DFT results

According to PBEsol on rescaled r²SCAN geometries, the C-F pair (interstitial C and F on Cu's site) in Cu (Fm-3m) (108-site supercell) (remark: not checked against measurements; only an order of magnitude, with no vibrational entropy) has a log10 of the equilibrium association constant K = [XY]/([X][Y]) in dilute solution at 100 °C (pair and free-solute concentrations per host atom) of 2.8 and a log10 of the equilibrium association constant K = [XY]/([X][Y]) in dilute solution at 400 °C (pair and free-solute concentrations per host atom) of 1.6.

At the RPBE on rescaled r²SCAN geometries level, the B-O interstitial pair in aluminum (Al) (Fm-3m) (periodic simulation cell of 108 sites) (remark: not checked against measurements; takes r2SCAN's k-mesh correction, which is too large for this functional; only an order of magnitude, with no vibrational entropy) shows a log10 of the equilibrium association constant K = [XY]/([X][Y]) in dilute solution at 100 °C (pair and free-solute concentrations per host atom) of 3.1 and a log10 of the equilibrium association constant K = [XY]/([X][Y]) in dilute solution at 400 °C (pair and free-solute concentrations per host atom) of 2.2.